First-principles data

transition-state theory on optB88-vdW//r2SCAN+rVV10 run on clean (0001) surface of ruthenium, reaction HfCl4 → HfCl3* + Cl* at a full inhibitor layer of 1-hexene (bound by BuCHCH2 → C6H11* + ½ H2; 4.4 per nm²), surface cell area 1.57 nm², p = 10 Pa (remark: not checked against measurements; from a constrained structure, not a true saddle; the inhibitors move aside, over an unknown barrier; the top may be a constrained point on the way into the layer; with estimated vibrations) finished: Arrhenius activation energy for reaction from the adsorbed state (250 °C) = 1.36 eV, lg(k/s⁻¹) for the reaction starting from the adsorbed state, 250 °C = -0.7, log10 of the reverse rate constant in s⁻¹ at 250 °C = 3.6, log10 of forward reaction events per site per second at 250 °C, disregarding the reverse reaction = -7.7